DFT results

Li2NiGeO4 (space group Imma, orthorhombic)
functional: r²SCAN+U
largest altermagnetic band splitting: 0.39 eV
average altermagnetic (AM) splitting of opposite-spin bands: 0.060 eV
energy by which the lowest altermagnetic ordering is favored over its best non-AM competitor: 33.6 meV per magnetic atom

MgZnSi2As4 (space group I-4, tetragonal)
functional: HSE06
atomic volume: 22.6 Å³/atom

BaMn3S4 (space group Pma2)
functional: r2SCAN
magnetic moment per atom: 0.00 Bohr magnetons per atom

Sc2Zr2Ta7C9 (space group R-3m)
functional: r2SCAN
shear elastic modulus: 177 GPa
Young's modulus: 431 GPa

Pd2SnS12 (space group P1, triclinic)
functional: the RPA on formation and cohesion (on r²SCAN's orbitals)
RPA cohesive energy: 3.05 eV atom⁻¹

lithium metasilicate (space group Cmc21, orthorhombic)
functional: G0W0 with the Bethe-Salpeter equation (from r²SCAN)
remark: estimated for the indirect exciton, with the direct one at 8.12 eV
calculated G0W0+BSE optical gap: 7.76 eV

Ca3SbP (space group R3c, rhombohedral)
functional: r2SCAN
atomic volume: 31.5 Å³/atom

CuMn2Te2 (space group P4mm, tetragonal)
functional: r2SCAN
enthalpy of formation: -0.27 eV atom⁻¹

ScB (space group Cmcm)
functional: r2SCAN
remark: the magnetic order is undecided
max. atomic moment: 0.12 μ_B
saturation magnetization: 0.11 T
magnitude of the spin polarization at the Fermi level: 48 %

Cu2FeAlO5 (space group P2/c, monoclinic)
functional: r²SCAN+U
calculated lowest direct bandgap: 0.66 eV

Ti3Nb2Mn7 (space group P-3m1)
functional: r2SCAN
remark: the magnetic order is undecided
max. atomic moment: 3.00 μ_B
saturation magnetization: 0.19 T
magnitude of the spin polarization at the Fermi level: 35 %

AlTiS3 (space group R32, rhombohedral)
functional: r²SCAN+rVV10
max. atomic moment: 0.74 μ_B
saturation magnetization: 0.13 T
magnitude of the spin polarization at the Fermi level: 98 %
E(lowest non-FM order) − E(FM): 5 meV per magnetic atom

LaFe4Al8 (space group P1)
functional: r2SCAN
density: 4.79 g/cc
decomposition energy (negative if stable): 30 meV/atom
atomization energy per atom: 4.25 eV atom⁻¹
DOS at E_F: 0.42 per eV per atom

Cu2MoO5 (space group Cmce, orthorhombic)
functional: r²SCAN+U
max. atomic moment: 0.70 μ_B
saturation magnetization: 0.00 T
E(lowest non-FM order) − E(FM): -6 meV per magnetic atom

nickel diantimonide (space group Pa-3, cubic), no spin
functional: r²SCAN+rVV10
enthalpy of formation: -0.17 eV atom⁻¹
experiment: NiSb2 (ε, Pnnm): formation enthalpy = -74.1 kJ/mol

MgMo2O4 (space group Fd-3m, cubic), transition: Néel
functional: HSE06 fit to orders
MFA antiferromagnetic ordering temperature T_N by total-energy mapping with the HSE06 hybrid functional: 692 K
Curie-Weiss temperature from HSE06 energy mapping: -2053 K

CaIn (space group Pm-3m, cubic), (221) facet
functional: r2SCAN
remark: perhaps lowered by a distortion
surface formation energy: 0.78 J/m2

FeCo2Pd2Pt (space group Amm2)
functional: r2SCAN
max. atomic moment: 3.38 μ_B
saturation magnetization: 1.21 T
magnitude of the spin polarization at the Fermi level: 55 %
E(lowest non-FM order) − E(FM): 56 meV per magnetic atom

GaV2O4 (space group C2/c, monoclinic)
functional: r²SCAN+U
remark: not an altermagnet
current spin polarization P (maximized over direction): 0.00 %
largest altermagnetic band splitting: 0.00 eV
average altermagnetic (AM) splitting of opposite-spin bands: 0.000 eV

YMnTe3 (space group P4/nmm, tetragonal)
functional: r²SCAN+rVV10
magnetic moment per atom: 0.00 Bohr magnetons per atom

fluorite-type SrCl2 (space group Fm-3m)
functional: diffusion Monte Carlo on cohesion (with LDA's fixed nodes, against r²SCAN)
diffusion Monte Carlo correction to the cohesive energy: 0.06 eV atom⁻¹

strontium subnitride (space group R-3m, rhombohedral), (01-18) facet
functional: r²SCAN+rVV10
surface formation energy: 0.69 J/m2

Nb7Ge (space group P21/m)
functional: r2SCAN
density: 8.45 g/cc
decomposition energy (negative if stable): 8 meV/atom
atomization energy per atom: 6.30 eV atom⁻¹
DOS at E_F: 0.93 per eV per atom

Cu2RuO4 (space group P41, tetragonal)
functional: r2SCAN
enthalpy of formation: -0.86 eV atom⁻¹

Fe2GeO5 (space group P2/m, monoclinic)
functional: HSE06
calculated band gap: 2.92 eV

CoGa4Al (space group I4/mcm)
functional: r2SCAN
enthalpy of formation: -0.14 eV atom⁻¹

Sc3Zr2Co4Pd6Al5 (space group I-4m2, tetragonal)
functional: r2SCAN
density: 7.15 g/cc
decomposition energy (negative if stable): 51 meV/atom
atomization energy per atom: 4.98 eV atom⁻¹
DOS at E_F: 0.42 per eV per atom

Li4Mn8Fe3AlO16 (space group P-4m2, tetragonal)
functional: HSE06
calculated band gap: 2.57 eV

As2TeSeS (space group P21/m, monoclinic), (201) facet
functional: r²SCAN+rVV10
surface formation energy: 0.19 J/m2

Ag5AlS4 (space group P21, monoclinic)
functional: r²SCAN+rVV10
enthalpy of formation: -0.40 eV atom⁻¹

AgMn2InTe4 (space group I-42m, tetragonal), (102) facet
functional: r²SCAN+rVV10
surface formation energy: 0.46 J/m2

Mn5Rh4Pt (space group R-3m), (10-11) surface
functional: r2SCAN
surface formation energy: 2.29 J/m2